{"formula": "Br2ClNd", "sg": "Pm", "xc": "G₀W₀@r2SCAN", "remark": "4f levels left out", "computed smallest direct gap from G₀W₀, neglecting the electron–hole interaction [eV]": 5.90}